| Compound | Space group | System | Theory | Remark | Result |
|---|---|---|---|---|---|
| W<sub>2</sub>Ni<sub>3</sub>Si Laves phase | - | - | r2SCAN | - | crystal density 13.17 g/cm^3; E<sub>compound</sub> − E<sub>competing</sub> phases 7 meV/atom; cohesive energy of the solid 6.06 eV atom⁻¹; DOS(E<sub>F</sub>) 0.66 per eV per atom |
| IrSb<sub>2</sub> | P2<sub>1</sub>/c, no. 14 | (1 0 0) slab | r2SCAN | on (100), next to Ir | r2SCAN energy of H<sub>2</sub> fragments coadsorbed on neighboring sites -0.51 eV |